Calculated properties

* ZnInGaO4 (R3m, rhombohedral), substitutional Fe impurity at the Ga site, ordered model, neutral, 5 unpaired electrons, 1e20 defects/cm³, averaged over directions: HSE06 (partly with r2SCAN force constants) + T-matrix and Boltzmann transport (remark: the same calculation in r2SCAN missed its lab check; leaves out scattering by the defect's spin or reorientation; the real, disordered material conducts heat much less well) k_L (T = 300 K, boundary scattering length 20 nm) 5.86 W m⁻¹ K⁻¹, k_L (T = 300 K, boundary scattering length 100 nm) 10.7 W m⁻¹ K⁻¹, k_L (T = 300 K, boundary scattering length 1000 nm) 18.1 W m⁻¹ K⁻¹
* amorphous Al2O3 with 7.2 OH/nm², inhibitor layer of pivalic acid (bound by tBuCOOH + OH* → C5H9O2* + H2O), 1.11 nm² cell: rev-vdW-DF2//r2SCAN+rVV10 (remark: r2SCAN+rVV10 missed its lab check on layers' densities and losses; one patch of a glass that a learned potential made; the slab has a lower form) reaction energy per added molecule from 0 to 0.9 per nm² -0.84 eV, reaction energy per added molecule from 0.9 to 1.8 per nm² -0.63 eV, reaction energy per added molecule from 1.8 to 2.7 per nm² -0.38 eV, reaction energy per added molecule from 2.7 to 3.6 per nm² -0.04 eV, reaction energy per added molecule from 3.6 to 4.5 per nm² 2.33 eV
* a Ge dangling bond (backed by three Ge) near the interface of Al2O3 on Ge(001), 0.7 Å into the Ge from interface 1, the upper (001) face of Ge against Al2O3, total charge 0, reaction: Ge-H → bare Ge + H in a nearby bond: HSE06 + transition-state theory with a kT/h prefactor (remark: one path at one site in one model; the bonds that change differ from those named; may include a change elsewhere in the stack; more than one step, with one saddle converged; not checked against measurements) common logarithm of the forward rate coefficient in s⁻¹, with zero-point correction, at 125 °C -1.8, common logarithm of the forward rate coefficient in s⁻¹, with zero-point correction, at 400 °C 4.4, decadic logarithm of the ZPVE-corrected rate constant of the reverse reaction in s⁻¹ at 125 °C 9.1, decadic logarithm of the ZPVE-corrected rate constant of the reverse reaction in s⁻¹ at 400 °C 10.9
* Si4O5N2 glass, one HF molecule, at one cell's bottleneck, in a ring of 8 Si, 3 N and 5 O atoms, centred 1.91 Å from the nearest atom of the undisturbed glass, closest contact H to O 1.80 Å, at the transition state: r2SCAN+rVV10 (remark: a learned potential made the glass; for the intact gas, which may also react with the glass) net charge of the molecule from Bader analysis -0.04 e, molecular bond length d 0.951 Å, displacement of the most displaced atom of the amorphous host 0.52 Å, strain energy of the glass network 0.59 eV